## ordered Cd0.2Zn0.8S (space group P3m1)
r2SCAN results
highest polar longitudinal optical phonon frequency: 348 cm⁻¹
expt.: Cd0.2Zn0.8S (alloy): zone-centre LO phonon = 348 cm⁻¹ (main oscillator of two-mode spectrum, infrared reflection)

## NaTmS2 (space group R-3m)
r2SCAN results
highest polar longitudinal optical phonon frequency: 314 cm⁻¹

## CdMg2O3 (space group Cc)
r2SCAN results
highest polar longitudinal optical phonon frequency: 655 cm⁻¹

## V2Sc4O9 (space group P-3c1)
r2SCAN+U and HSE06 results
highest polar longitudinal optical phonon frequency: 746 cm⁻¹